Computed values

| formula | space group | system | functional | remark | result |
|---|---|---|---|---|---|
| amorphous InGaZnO4 (cooled at 270 K/ps) | - | O atom (neighbours Zn at 1.88 Å (which has 4 O), Zn at 1.99 Å (5 O), In at 2.09 Å (6 O), In at 2.21 Å (6 O); 2.34 Å from the defect) at interstitial H (charge 0; as H on metal; nearest metals Zn at 1.8 Å, Ga at 2.0 Å, Zn at 2.7 Å, In at 3.1 Å and Ga at 3.1 Å) | HSE06 on r²SCAN geometries | a learned potential made the glass; the structure isn't a minimum in HSE06; this form is never the stable one in HSE06 | isotropic hyperfine interaction constant of the ¹⁷O nucleus -30.2 MHz; ¹⁷O HFC tensor principal value of least magnitude -12.6 MHz; ¹⁷O hyperfine tensor eigenvalue of second-largest magnitude -12.8 MHz; largest-magnitude principal value of the ¹⁷O hyperfine tensor -65.2 MHz |
| gaseous Mo(CO) | - | name: carbonylmolybdenum | binary-encounter-Bethe (BEB) theory on Hartree-Fock orbitals with an ωB97M-V threshold | not checked against measurements; Hartree-Fock's electronic state may differ from DFT's | maximum total electron ionization cross section σ$_{max}$ 8.84 Å²; position of the maximum in the electron ionisation cross-section 72 eV |
| Si–Si bond rupture in aqueous medium with HF$_2$⁻ as the etching species (silicon represented by the cluster Si(SiH$_3$)F$_2$–SiH$_3$) | - | 3 further explicit waters, etchant at 1 mol/L, an alternative to the lowest path found, associative path | LC-ωPBE-D3(BJ)/SMD//B3LYP-D4 | this method missed its lab check; the vibrations don't confirm a saddle | free energy of activation ΔG$_{act}$ (25 °C, max. rise from reactants or any prior minimum) 79.5 kJ mol⁻¹ |
| gas-phase electron-impact dissociative ionization Mo(CO)₄(N₂) + e⁻ → CO⁺ + Mo(CO)₃(N₂) + 2e⁻ | - | - | B2GP-PLYP-D3(BJ)//ωB97X-D3(BJ) | not checked against measurements | thermochemical onset at 0 K 15.68 eV |
| N$_2$ molecule at an interstitial site in amorphous InGaZnO with an In:Ga:Zn ratio of 3:1:2 | - | mean over sites beside voids, Fermi level at the conduction band minimum, against N2 gas | r2SCAN | a learned potential made the glass; not checked against measurements; without dispersion | formation energy in charge state 0 1.04 eV |
| zinc-blende GaP | F$\bar{4}$3m | Na$_{\mathrm{Ga}}$ center | HSE06 | - | minimum stable charge state -2 e |
| surface reaction CH$_3$NCHCH_ads → CH$_3$NCHC_ads + H_ads on CoSi(100), Co/Si termination | - | - | harmonic transition-state theory on optB88-vdW//rev-vdW-DF2 | the same calculation in rev-vdW-DF2 missed its lab check on barriers; the barrier may be too low, as DFT didn't follow the whole path | decadic logarithm of the forward rate coefficient in s⁻¹ at 200 °C 7.1; decadic logarithm of the forward rate coefficient in s⁻¹ at 300 °C 8.2; decadic logarithm of the forward rate coefficient in s⁻¹ at 400 °C 9.0; log10 of the backward rate constant in site⁻¹ s⁻¹ at 300 °C and unit coverages 7.1 |
| CH$_3$CH$_2$CH$_2$/MoSi$_2$(110) (tetragonal phase, Mo/Si-terminated) | - | - | rev-vdW-DF2 | - | d(C_ads–Si_surf), shortest 1.95 Å; d(H_ads–Mo_surf), shortest 2.06 Å; longest intra-adsorbate C-C bond length 1.53 Å |
| gaseous AlMe(OSiMe3) | - | name: methyl(trimethylsiloxo)aluminium | ωB97X-D3(BJ) | - | Al(center)–C(ligand) distance 1.967 Å; internuclear separation R(Al–O) 1.692 Å; bond angle ∠(C–Al–O) 116 ° |
| 2H-MoS$_2$ | P6$_3$/mmc | Al$_{\mathrm{i}}$ center | r²SCAN+rVV10 with HSE06 band edges + a hydrogenic model with r²SCAN's band mass | a lower state may be missing | (+1/0) donor level above the valence band 1.39 eV; (+1/0) donor level below the conduction band 0.09 eV |
| rutile TiO$_2$ with 2 Ti replaced by Al and 1 oxygen vacancy in a supercell of 8 formula units | - | lowest arrangement found, (001) film at -2% biaxial strain, space group Cm, the ideal rutile cell's axes a ≤ b, single domain at 0 K and fixed strain | PBEsol | the same calculation in r2SCAN+rVV10 missed its lab check; undoped rutile TiO2 comes out much too soft | relative permittivity normal to the film between −1 and +1 MV/cm 70.7; electric-field-induced polarisation at 1 MV/cm along the stiffer of the two film-normal directions 5.79 μC/cm2; capacitive energy density at 1 MV/cm (E ⊥ film plane, stiffer bias direction) 2.79 J/cm³ |
| SO$_2$Cl⁻(g) → SO$_2$(g) + Cl⁻(g) | - | - | ωB97M-V//ωB97X-D3(BJ) | not checked against measurements | fragmentation energy at 0 K 1.01 eV |
| SiO$_2$(101) (α-cristobalite, OCH$_3$ coverage 4.9 nm⁻²) | - | reaction aniline → NHPh* + H* (by N-H scission, opening one of the surface's Si-O bonds), 1.63 nm² cell | rev-vdW-DF2//r²SCAN+rVV10 | r2SCAN+rVV10 missed its lab check on barriers | activation barrier from the adsorbed state 2.12 eV; E$_{TS}$ relative to the separated reactants 1.55 eV |
| non-crystalline HfO$_2$ with 6.7 surface OH groups per square nanometer | - | reaction O-[C3H9Si]* + HfI4 → O-HfI3* + [C3H9Si]I at a full inhibitor layer of (dimethylamino)trimethylsilane (bound by SiMe3(NMe2) + H* → SiC3H9* + C2H7N; 2.5 per nm²), 1.19 nm² cell | r²SCAN+rVV10 | not checked against measurements; one patch of a glass that a learned potential made | ΔE$_{rxn}$ (separated reactants → separated products) -0.27 eV |
| Si(111) with every top Si atom bearing a single H | - | etch step (*Si)GeH2F → *SiH + GeHF(g) (GeHF leaving), 1.15 nm² cell | HSE06-D3(BJ)//r²SCAN+rVV10 | r2SCAN+rVV10 missed its lab check on desorption; other bonds change too | energy change of reaction through to fully separated products 1.71 eV |
| zinc-blende SiGe | F-43m | interstitial Ge, an ordered alloy, in its lowest form at each charge | r2SCAN | the same atoms are lower as another defect; not checked against measurements | P$_{min}$ (q = 0), lowest principal value of the elastic dipole tensor P$_{ij}$ (P > 0 for expansion) 5.3 eV; second-largest principal component of the elastic dipole tensor for charge state 0 (positive if the defect expands the lattice) 7.4 eV; largest eigenvalue of the defect force-dipole tensor at charge 0 (positive when the defect expands the lattice) 15.7 eV |
| the gas-phase reaction [Be(OMe)2]2 → 2 Be(OMe)2 | - | - | CCSD(T)//PBE0-D3(BJ) | not checked against measurements | ΔH$_{diss}$(298 K) 240.6 kJ mol⁻¹ |
| monoclinic (P21/c) Hf0.5Zr0.5O2 | - | stress-free, one quasi-random Hf16Zr16O64 cell | r²SCAN+rVV10 | - | density ρ 8.000 g cm⁻³; effective polar phonon frequency 348 cm⁻¹ |
| Ti$_2$N (titanium nitride) | P4$_2$/mnm | Co$_{\mathrm{Ti}}$ center | optB86b-vdW on r²SCAN geometries | not checked against measurements | solution energy of Co relative to bulk Co and bulk Ti 2.37 eV |
| Mo at the hcp Ru Σ7(0001) twist boundary | - | substituting for Ru, 2.26 solute atoms per nm² | r2SCAN | - | shortest molybdenum-ruthenium distance 2.64 Å; Bader-analysis charge state of the molybdenum solute (negative = electrons gained) 0.81 e; dilation normal to the GB plane relative to the clean GB 0.02 Å |
| the Σ53 (720)[001] symmetric tilt grain boundary in fcc Ir | - | - | r²SCAN + Landauer transport | this method missed its lab check; may not be converged | area-specific resistance 0.808 fΩ m²; mean probability of electron backscattering at the interface 62.2 %; specific Landauer conductance (per unit area) 0.7701 ×10¹⁵ S/m² |
| Ir(CO)$_3$(NO) → Ir(CO)$_3$ + NO (gas phase) | - | - | PBE0-D3(BJ)//ωB97X-D3(BJ) | not checked against measurements | 0 K bond dissociation energy 2.03 eV |
| calcium- and hafnium-codoped wurtzite GaN, with 25% and 25% of cation sites occupied, respectively | - | stress-free, one quasi-random Ga24Ca12Hf12N48 cell, single domain | PBEsol | not checked against measurements | piezoelectric constant e$_{33}$ 1.91 C m⁻²; piezoelectric constant e$_{31}$ -0.54 C m⁻²; piezoelectric constant e$_{15}$ -0.25 C m⁻²; effective piezoelectric stress coefficient e$_{31}$,f of a clamped film -1.88 C m⁻² |
| a single Al adatom at an A step (with a square microfacet), with Ge in every second site of its edge, of Al(111) | - | - | transition-state theory on r²SCAN+rVV10 | this method missed its lab check on barriers; the adatom is metastable, as it's lower once it enters or rearranges the surface; the added element's arrangement is assumed | hop-over (roll-over) step-descent rate per path at 25 °C 1.1e+06 s⁻¹; hop-over (roll-over) step-descent rate per path at 100 °C 2.2e+07 s⁻¹; hop-over (roll-over) step-descent rate per path at 250 °C 6.4e+08 s⁻¹; hop-over (roll-over) step-descent rate per path at 400 °C 4.2e+09 s⁻¹ |
| fcc Rh(110) roughened by a half-monolayer strip of its own atoms between two straight steps | - | steps about 15.2 Å apart, 82 Å² surface cell | LAK + Boltzmann transport | the same calculation in r2SCAN missed its lab check | diffusivity of surface scattering, 1 - p (0 if perfectly specular) 0.755; ⟨Δρ·d⟩ per surface, average over current directions, thick film 4.49 μΩ cm nm; single-surface contribution to Δρ·d in a thick film with [1$\bar{1}$0] current parallel to the steps 3.23 μΩ cm nm; product of film thickness and extra resistivity from each surface of a thick film, in the [001] direction across the step edges 5.74 μΩ cm nm |
| Al7BN8 | Cm | interstitial Cl, an ordered alloy | r2SCAN | the guest may have taken a host atom's site | net atomic charge of Cl from Bader analysis, defect charge state +2 -0.93 e; net atomic charge of Cl from Bader analysis, defect charge state +1 -0.93 e |
| 2-atom Co cluster on bare β-Mo$_2$N(001) | - | lowest form found, unreacted with the surface | PBEsol | the same calculation in r2SCAN+rVV10 missed its lab check; rests on an intact structure that is metastable against reacting with the surface; its magnetic state differs between methods | energy released per atom when isolated adatoms aggregate into the cluster (positive if exothermic) 0.03 eV; binding energy of one atom to the rest of the adsorbed cluster, relative to an isolated adatom (positive if bound) 0.06 eV; formation energy per atom relative to the bulk metal 1.08 eV; cluster binding energy per atom with respect to atoms in vacuum (> 0 if bound) 4.74 eV |
| Ti + Hg system (two neutral atoms in free space) | - | lowest electronic state found, relative to the separate atoms | scalar-relativistic MP2 | not checked against measurements | interaction energy ΔE$_{int}$ at 1.6 Å 15.88 eV; interaction energy ΔE$_{int}$ at 1.8 Å 7.692 eV; interaction energy ΔE$_{int}$ at 2 Å 3.647 eV; interaction energy ΔE$_{int}$ at 2.2 Å 1.712 eV; interaction energy ΔE$_{int}$ at 2.4 Å 0.853 eV; interaction energy ΔE$_{int}$ at 2.6 Å 0.326 eV |
| β-phase Ga$_2$O$_3$ (C2/m) at a doping level of 3.2×10²¹ cm⁻³ (Ta substituting for 8.33% of the Ga atoms) | - | periodic array of neutral dopants, site beside 6 O, at the undoped r2SCAN lattice, no spin-orbit coupling | TASK on r²SCAN geometries | the same calculation in HSE06 missed its lab check; dopant states pin the Fermi level, so the carrier count is an estimate | Fermi level position above the VBM 5.391 eV; shift of the absorption edge to higher energy 1.343 eV; electron optical effective mass 0.493 m0; bare plasma energy 1.88 eV |
| anatase TiO$_2$(001) with a terminal hydroxyl coverage of 4.7 OH/nm² | - | reaction O-Ti(NMe2)3* + H2O → O-Ti(NMe2)2(OH)* + HNMe2 (co-reactant's ligand exchange; following O-H* + Ti(NMe2)4 → O-Ti(NMe2)3* + HNMe2; the grafted Ti is bonded to one O of the surface), 1.28 nm² cell | r²SCAN+rVV10 | - | change in activation energy on including ZPE, with the adsorbed state as the initial state -0.11 eV; ZPE contribution to the saddle-point energy relative to the separated reactants -0.01 eV; zero-point correction to E$_{ads}$ before reaction 0.10 eV; zero-point correction to ΔE$_{rxn}$, from the separated reactants to the separated products 0.07 eV |
| gas-phase formation of W(HCOO)Cl$_5$ and HCl from WCl$_6$ and HCOOH by protonolysis | - | - | transition-state theory with Eckart tunneling on ωB97M-V//ωB97X-D3(BJ) | this method missed its lab check on rates; part of the path wasn't followed, so the barrier may be higher | common logarithm of the limiting high-pressure reaction probability per collision at 100 °C -16.7; common logarithm of the limiting high-pressure reaction probability per collision at 200 °C -14.2; common logarithm of the limiting high-pressure reaction probability per collision at 300 °C -12.5; common logarithm of the limiting high-pressure reaction probability per collision at 400 °C -11.3 |
| amorphous In-Ga-O with In:Ga = 2:1 | - | In atom (bonded to 6 O; 2.58 Å from the defect) at interstitial H (charge -1; as a hydroxyl; nearest metals In at 2.4 Å, In at 2.6 Å, In at 2.7 Å, In at 2.8 Å and Ga at 3.1 Å) | HSE06 on r²SCAN geometries | such values missed their lab check, which had only other elements; a learned potential made the glass; metals trap two of the electrons, and in HSE06 such forms are almost never as stable as charge +1 | C_Q(¹¹⁵In) 247 MHz |